First-principles data

## Zr6CuBi2 (P-62m, hexagonal), Pb_Bi center, 16.7% Pb
hybrid DFT (HSE06) results
density of states within about 0.4 eV of the Fermi energy: 0.617 states/eV per atom

## Ni2Cu3Al3 (P-62m, hexagonal), Ga_Al center, 1 in 9
BEEF-vdW results
density of states within about 0.4 eV of the Fermi energy: 0.306 states/eV per atom